Simulation summary

one-shot HSE06 on r2SCAN+rVV10 orbitals and geometries run on free-standing (-101) slab of monoclinic (P21/c) HfO2 with 8 cation layers, clean surface (remark: not checked against measurements; the k-mesh can miss a band edge) finished: electron affinity E_vac − E_C (bulk E_C, avg. of both faces) = 2.02 eV
one-shot HSE06 on r2SCAN+rVV10 orbitals and geometries run on isolated slab with 12 metal-atom layers built from bulk ferroelectric Pca21 ZrO2 in the (011) orientation, c as the polar axis, 1×2 slab, 1 O²⁻ removed from the negative side and placed on the positive side in each 76 Å² cell (remark: not checked against measurements; the k-mesh can miss a band edge) finished: bulk-referenced electron affinity (positive polarization face) = 1.40 eV, EA (bulk band edge, negative polar face) = 1.49 eV
one-shot HSE06 on r2SCAN+rVV10 orbitals and geometries run on freestanding (10-10)-oriented film of wurtzite AlN (P63mc, 8 cation layers thick), clean surface (remark: not checked against measurements; the k-mesh can miss a band edge) finished: electron affinity E_vac − E_C (bulk E_C, avg. of both faces) = 1.22 eV
r2SCAN+rVV10 run on free-standing (-111) slab of monoclinic (P21/c) Hf0.5Zr0.5O2 with 5 cation layers, Hf and Zr planes interleaved one by one, at the film's relaxed in-plane lattice constants, as-cut reference areas, both faces bare (remark: not checked against measurements; the k-mesh can miss a band edge) finished: electron affinity E_vac − E_C (bulk E_C, avg. of both faces) = 2.94 eV
one-shot HSE06 on r2SCAN+rVV10 orbitals and geometries run on freestanding anatase (I41/amd) TiO2 (001) slab with 6 cation layers, (2×2) surface cell of 57 Å², 8 H2O adsorbed per side (remark: not checked against measurements; some molecules are loosely bound and turn easily; sensitive to the arrangement of H; one-shot gaps come out too wide in this compound; the k-mesh can miss a band edge) finished: electron affinity χ (two-surface average) = 3.00 eV, computed energy gap (counting any surface states) = 3.99 eV
r2SCAN+rVV10 run on unsupported 2-cation-layer slab model of the (11-20) surface of α-Ga2O3 (corundum, R-3c), indices defined for lattice constants 5.0, 5.0, 13.4 Å, nothing adsorbed (remark: not checked against measurements; it may have no barrier to the lower form; only metastable; the k-mesh can miss a band edge) finished: electron affinity E_vac − E_C (bulk E_C, avg. of both faces) = 4.84 eV
one-shot HSE06 on r2SCAN+rVV10 orbitals and geometries run on Pbcn SnO2 (100) slab model (α-PbO2 prototype, 4 cation layers, no substrate), indices defined for lattice constants 4.7, 5.7, 5.2 Å, nothing adsorbed (remark: not checked against measurements; a one-shot gap may be too wide; the k-mesh can miss a band edge) finished: electron affinity χ (two-surface average) = 6.35 eV, computed energy gap (counting any surface states) = 2.78 eV
one-shot HSE06 on r2SCAN+rVV10 orbitals and geometries run on a free-standing (10-11) film of 6 cation layers cut from hexagonal (P-3m1) La2O3, indexed on a 3.9 × 3.9 × 6.1 Å cell, bare (remark: not checked against measurements; the k-mesh can miss a band edge) finished: electron affinity E_vac − E_C (bulk E_C, avg. of both faces) = -2.40 eV